Computed values

Compound & Symmetry & Functional & Remark & Result \\
\hline
alpha-WB & I41/amd & r²SCAN+rVV10//rev-vdW-DF2 & not checked against measurements & harmonic ΔG of formation at 200 °C -0.407 eV atom⁻¹; harmonic ΔG of formation at 300 °C -0.409 eV atom⁻¹; harmonic ΔG of formation at 400 °C -0.411 eV atom⁻¹ \\
β-PtO2 & Pnnm & RPBE//rev-vdW-DF2 & not checked against measurements & Δ$_{f}$G at T = 200 °C, harmonic, referenced to Pt(s) + O$_{2}$(g) at p(O$_{2}$) = 1 bar 0.045 eV atom⁻¹; Δ$_{f}$G at T = 300 °C, harmonic, referenced to Pt(s) + O$_{2}$(g) at p(O$_{2}$) = 1 bar 0.112 eV atom⁻¹; Δ$_{f}$G at T = 400 °C, harmonic, referenced to Pt(s) + O$_{2}$(g) at p(O$_{2}$) = 1 bar 0.179 eV atom⁻¹ \\